First-principles data

r²SCAN+rVV10 gives the (001) surface plane of Zr3Al2O (P4132, No. 213) (3.7 Å thick film) a workfunction of 3.4 eV.
r2SCAN predicts that a (001) film of manganese disilicide (approximately 15 Å thick, with Sn on the outermost Si sites) (remark: doubtful) has a workfunction of 4.8 eV.
HSE06 gives the (11-20) surface of TiPo (P63/mmc) (7.4 Å film) a workfunction of 3.9 eV.
r2SCAN predicts that the (110) surface plane of Mg3Y4Ru2 (P2/m, No. 10) (10.2 Å thick film) has a workfunction of 3.1 eV.
SG4 predicts that the (100) surface of Ta4MoVC6 (C2/m) (9.3 Å film) has a workfunction of 4.0 eV.
HISS+SOC gives a (10-10) film of Sr6RhSb2 (about 8 Å thick (on the ordered crystal's own axes), with Ba for the outermost Sr) a workfunction of 2.2 eV.
HSE06 gives the (001) surface plane of CaSn2Bi2 (Cmcm, No. 63) (4.6 Å thick film) (remark: doubtful) a workfunction of 4.2 eV.
r²SCAN+D3(BJ) gives the (001) surface of IrGa2O6 (Pnnm) (12.5 Å film) a workfunction of 5.9 eV.